{"compound": "atomic Cl adsorbed on Ru/Si-terminated CsCl-type RuSi(110)", "method": "RPBE//rev-vdW-DF2", "remark": "the same calculation in rev-vdW-DF2 missed its lab check on binding energies", "adsorption Gibbs free energy ΔG_ads(T, p) at T = 200 °C and p = 10 Pa, harmonic approximation [eV]": -1.56, "adsorption Gibbs free energy ΔG_ads(T, p) at T = 300 °C and p = 10 Pa, harmonic approximation [eV]": -1.37, "adsorption Gibbs free energy ΔG_ads(T, p) at T = 400 °C and p = 10 Pa, harmonic approximation [eV]": -1.17}
{"compound": "interstitial hydrogen near the interface of SiO2 with Si0.5Ge0.5(001) pseudomorphically strained to Si", "system": "1.8 Å into the amorphous SiO2 from interface 1, bonded to 1 Si at charge +1, bonded to 1 Si at charge -1, Fermi level at the VBM of Si0.5Ge0.5, against H2 molecules", "method": "HSE06 hybrid DFT", "remark": "one site in one model; not checked against measurements", "defect formation energy in charge state +1 [eV]": 0.69, "defect formation energy in charge state 0 [eV]": 0.46, "defect formation energy in charge state -1 [eV]": 0.80}
{"compound": "alpha-quartz silica", "system": "Te at the O position, spin state with total moment 2 μB for defect charge +2 and 1 μB for defect charge +1, metastable form of the defect at charge +1", "method": "HISS", "remark": "such values missed their lab check", "ΔE_rel at q = +2, initial geometry q = +1 [eV]": 1.06, "Huang-Rhys parameter for charge state +2, from the relaxed geometry of charge state +1": 33, "accepting-mode phonon energy ħΩ for charge state +2, along the +2/+1 configuration coordinate [meV]": 24, "ΔE_rel at q = +1, initial geometry q = +2 [eV]": 1.07, "Huang-Rhys parameter for charge state +1, from the relaxed geometry of charge state +2": 34, "accepting-mode phonon energy ħΩ for charge state +1, along the +2/+1 configuration coordinate [meV]": 23}
{"compound": "model native oxide of Mo: a-MoO3, 4.1 OH nm⁻²", "system": "reaction O-H* + MoCl5 → O-MoCl4* + HCl at a full inhibitor layer of ethanol (bound by EtOH + OH* → C2H5O* + H2O; 3.4 per nm²), less one molecule per cell,, 1.46 nm² supercell", "method": "optB88-vdW//r2SCAN+rVV10", "remark": "not checked against measurements; one patch of a glass that a learned potential made; the separated products may be too high", "reaction energy to the fully separated products, referenced to the separated reactants [eV]": -0.88}
{"compound": "freestanding β-phase ZrNCl monolayer with one N atom replaced by Cl", "method": "dielectric-dependent range-separated hybrid r2SCAN", "equilibrium charge state at midgap [e]": 2, "maximum stable defect charge q_max [e]": 2, "most negative thermodynamically stable charge [e]": 0.00}
{"compound": "reaction TaCp(CO)4* → Ta(cyclo[CCHCHCHCH])(CO)4* + H* on Al-terminated Al3Ta(110)", "method": "rev-vdW-DF2", "remark": "this method missed its lab check", "transition-state energy relative to the adsorbed reactant [eV]": 1.55, "energy of the activated complex relative to the reactant in the gas phase [eV]": 0.69}
{"compound": "antipolar orthorhombic ZrO2 (space group Pbca) with substitutional silicon at 6.25% of cation sites and charge-uncompensated vacancies at 3.12% of O sites", "system": "zero stress, one Zr30Si2O62 special quasirandom structure (SQS)", "method": "r2SCAN+rVV10", "remark": "not checked against measurements", "calculated energy band gap (counting any defect levels) [eV]": 1.3}
{"compound": "gaseous Al(dmap)(CH3)2", "system": "10 Pa in 100 Pa of N2, dmap: 1-dimethylamino-2-propoxide", "method": "unimolecular rate theory on CCSD(T)//PBE0-D3(BJ)", "remark": "the same calculation in ωB97M-V missed its lab check on main-group rates", "log10(total rate constant/s⁻¹) for single-step unimolecular thermal decomposition at 100 °C": -22.3, "log10(total rate constant/s⁻¹) for single-step unimolecular thermal decomposition at 200 °C": -14.9, "log10(total rate constant/s⁻¹) for single-step unimolecular thermal decomposition at 300 °C": -9.8, "log10(total rate constant/s⁻¹) for single-step unimolecular thermal decomposition at 400 °C": -5.9, "temperature at which the total single-step unimolecular decomposition rate constant reaches 0.01 s⁻¹ [°C]": 525}
{"compound": "Hf2Pd2In", "space_group": "No. 127", "method": "DFT (PBEsol)", "remark": "not checked against measurements; the lattice has imaginary phonons at 295 K in one or more functionals", "A_FS (sum of spin-up and spin-down) [Å⁻²]": 19.0, "⟨v_F⟩ [×10⁵ m/s]": 4.89, "N(E_F) [states/(eV atom)]": 0.517}
{"compound": "ZnO (wurtzite), Cd content 25% of cation sites", "system": "zero stress, one Zn36Cd12O48 special quasirandom structure (SQS)", "method": "DFT-LDA", "remark": "not checked against measurements; the gap is narrow, which makes responses unsure", "squared thickness-mode coupling factor k_t² [%]": 9.0}
{"compound": "Si (silicon)", "system": "Rh on a lattice site, global-minimum configuration found for each charge state", "method": "DD-r2SCAN", "donor level (+/0) above E_v [eV]": 0.57, "linear pressure coefficient of ε(+1/0) − E_VBM [meV/GPa]": -3, "pressure coefficient of E_C − ε(+1/0) [meV/GPa]": -14, "observed": "Si (Fd-3m): defect level below the conduction band 0.52 eV (single crystal, for Rh, donor, substitutional, quenched sample)"}
{"compound": "the gas-phase ion-pair formation e⁻ + MnBr(CO)3 → MnBr(CO)2⁻ + CO⁺ + e⁻", "method": "B2GP-PLYP-D3(BJ)//ωB97X-D3(BJ)", "remark": "not checked against measurements; the double hybrid and the other functionals disagree; a ground state's spin is unsure", "thermochemical threshold at 0 K [eV]": 14.21}
{"compound": "non-crystalline In–Ga–Zn oxide with [In]:[Ga]:[Zn] = 5:1:3", "system": "metal with a share of the trapped electrons at an O vacancy holding one H (charge -1; with two electrons trapped on metals)", "method": "r2SCAN ΔSCF", "remark": "not checked against measurements; a learned potential made the glass; most sites may ionize in a larger cell; most sites are probably less stable than at charge +1", "1σ of the In 3d CLS (N = 10 sites with In as that atom) [eV]": 0.16}
{"compound": "Hf0.75Zr0.25O2 (T phase, P42/nmc symmetry)", "system": "zero stress, one Hf24Zr8O64 special quasirandom structure (SQS)", "method": "HSE06 on r2SCAN+rVV10 geometries", "remark": "the same calculation in r2SCAN+rVV10 missed its lab check", "energy relative to the polar orthorhombic Pca2_1 phase [meV per formula unit]": 65.6}
{"compound": "bare NiSi (010) substrate (Pnma axes, b < a, c)", "system": "surface Si atom (bonded to 4 Ni and Si, and to C of the adsorbate; 0.1 Å above the adsorbate-free surface's top heavy atom) beside intact adsorbed MgCp2, adsorbed at an areal density of 0.89/nm²", "method": "RPBE ΔSCF on r2SCAN+rVV10 geometries", "remark": "its lab check passed, but had no case like this; the thin slab distorts; the surface is metastable, as it has a lower form; partly dissociated, with a bond stretched by over 18%; at best metastable, as a reacted form is lower", "Si 2p3/2 core-level binding energy (CLBE, Fermi-level reference, aligned to one measured peak) [eV]": 99.68, "E_B(Si 2p3/2) − E_B(substrate Si 2p3/2) [eV]": 0.00}
{"compound": "Re (rhenium)", "space_group": "No. 194", "system": "glide on (0001) with slip vector 1/3[2-1-10]", "method": "LDA on r2SCAN geometries", "remark": "not checked against measurements", "unstable stacking fault energy γ_usf with relaxation only normal to the slip plane [mJ/m²]": 1630}
{"compound": "gas-phase ion-pair formation e⁻ + TeMe2 → TeMe⁻ + CH3⁺ + e⁻", "method": "r2SCAN-D4//ωB97X-D3(BJ)", "remark": "not checked against measurements", "thermochemical threshold at 0 K [eV]": 10.56}
{"compound": "Ru (ruthenium)", "space_group": "No. 194", "system": "molybdenum as a solute on the (0001) face, unreconstructed vicinal (01-19) surface with alternating A and B steps, mean terrace width 10.5 Å, Mo adatom attached to the close-packed B step (triangular microfacet), one Mo per 8.1 Å of step length", "method": "DFT (PBEsol)", "remark": "converged only to about 0.04 eV", "WF shift vs. the pristine surface [eV]": -0.12}
{"compound": "Ti-substituted ZrO2 with the tetragonal P42/nmc structure and an Ti cation fraction of 6.25%", "system": "epitaxially strained to the (001) plane of the polar phase at -1% biaxial strain, in its own lowest-energy orientation, single Zr30Ti2O64 SQS", "method": "r2SCAN+rVV10", "remark": "this method missed its lab check", "average low-frequency dielectric constant at constant strain": 46.7, "static κ normal to the film at fixed strain, in-plane fourfold axis": 64.6, "lowest principal low-frequency permittivity at constant strain, electronic plus ionic": 18.6, "intermediate principal low-frequency dielectric constant at constant strain, ionic plus electronic": 53.8, "highest principal static relative permittivity at constant strain": 67.8}
{"compound": "RuAl (ruthenium aluminide)", "space_group": "No. 221", "system": "surface step with line direction [1-11] on the (110) plane, non-reconstructed (5 4 -1) vicinal slab, 1 ML step height, 10.9 Å terrace width", "method": "r2SCAN+rVV10 on rescaled PBEsol geometries", "remark": "run without spin, though a magnetic state lies lower; such dipoles came out smaller than the few measured ones", "step dipole per period along the edge (positive values lower the work function) [D]": 0.086}
{"compound": "the gas-phase dissociation PtBr2(CO) → PtBr2 + CO", "method": "PBE0-D3(BJ)//ωB97X-D3(BJ)", "remark": "not checked against measurements", "bond dissociation energy (BDE) at 0 K [eV]": 1.78}
{"compound": "gaseous HfCl(NH3)⁻", "system": "anion of: amminechlorohafnium", "method": "ωB97M-V//ωB97X-D3(BJ)", "remark": "a ground state's spin is unsure; more diffuse functions might bind the anion more", "multiplicity of the electronic ground state": 3}
{"compound": "the gas-phase reaction HfCp2Cl2 + SiH(OSiH3)3 → Hf(Si(OSiH3)3)Cp2Cl + HCl", "system": "second reactant: a molecular model of a hydride; surface modeled: silica", "method": "PW6B95-D3(BJ)//ωB97X-D3(BJ)", "remark": "not checked against measurements", "enthalpy change of the reaction at 298 K [kJ/mol]": 145.8}
{"compound": "CoSi (cobalt monosilicide)", "space_group": "No. 198", "system": "(201) face, outer planes as cut: Co/Co/Co/Si at depths of 0.0/0.4/0.6/0.8 Å", "method": "r2SCAN+rVV10//rev-vdW-DF2", "remark": "not checked against measurements", "surface energy (at mid-range chemical potentials) [J m⁻²]": 3.0}
{"compound": "asymmetric 48.9° grain boundary (1 -4 0)/(-10 -2 7) (Σ51) in fluorite CoSi2", "method": "r2SCAN meta-GGA", "largest interstitial site radius, center to nearest nucleus [Å]": 2.45}
{"compound": "amorphous TiO2 surface with an OH density of 4.1 nm⁻²", "system": "(1,3-cyclohexadiene)(p-cymene)ruthenium adsorbed, 1.46 nm² supercell", "method": "transition-state theory on optB88-vdW//r2SCAN+rVV10", "remark": "not checked against measurements; one patch of a glass that a learned potential made", "Arrhenius activation energy for molecular desorption (250 °C) [eV]": 1.43, "log10 k_des (k_des in s⁻¹) for desorption of the intact molecule at 150 °C": 1.6, "log10 k_des (k_des in s⁻¹) for desorption of the intact molecule at 250 °C": 4.8, "log10 k_des (k_des in s⁻¹) for desorption of the intact molecule at 350 °C": 7.0, "log10 k_des (k_des in s⁻¹) for desorption of the intact molecule at 450 °C": 8.6}
{"compound": "monoclinic HfO2", "space_group": "P21/c", "system": "interstitial C, charge +3, spin 1/2, about C1 symmetry, nucleus: C with 3 O at 1.35 to 1.39 Å and 3 Hf at 2.62 to 2.74 Å, part of the defect and with the most spin", "method": "r2SCAN on HSE06 geometries", "remark": "this charge is never the stable one", "site spin magnetisation (Voronoi-cell integration) [electrons]": 0.602}
{"compound": "gas-phase dissociation InMe(OiPr) → InMe + OiPr", "method": "B2GP-PLYP-D3(BJ)//ωB97X-D3(BJ)", "remark": "not checked against measurements", "bond dissociation energy (BDE) at 0 K [eV]": 1.96}
{"compound": "Al(hfac) adsorbed on Cu(111)", "system": "hfac: hexafluoroacetylacetonate", "method": "rev-vdW-DF2", "net Bader charge of the adsorbate [e]": 0.71, "work function change upon adsorption at one adsorbate per 1.41 nm² [eV]": -0.20, "harmonic ν_max of the adsorbate [cm-1]": 3163}
{"compound": "gaseous Ir(acac)(CO)⁻", "system": "doublet, anion of: (acetylacetonato)(carbonyl)iridium", "method": "ωB97X-D3(BJ)", "min. Ir-O distance (centre to ligand) [Å]": 2.122, "largest Ir–O separation between centre and ligand [Å]": 2.344, "central atom–ligand distance d(Ir–C) [Å]": 1.779, "smallest angle between Ir–C and Ir–O bonds at the same Ir atom [degrees]": 106, "max. bond angle C-Ir-O [degrees]": 171, "angle between two Ir–O bonds [degrees]": 82}
{"compound": "cyclo[C(C)CHCHCHCH]* + O* → cyclo[C(C)CCHCHCH]* + OH* on Ir(111)", "method": "optB88-vdW//rev-vdW-DF2", "remark": "not checked against measurements", "energy change of the surface reaction, each species adsorbed on its own [eV]": 0.53}
{"compound": "AlN(10-10), with one OH on each top Al and one H on each top N, after adsorbing 1.1 HCl per nm²", "system": "0.93 nm² surface cell", "method": "rev-vdW-DF2//r2SCAN+rVV10", "remark": "the starting surface has a lower form", "vacuum potential energy step change from the unmodified surface, relative to the deep-slab potential [eV]": 0.36}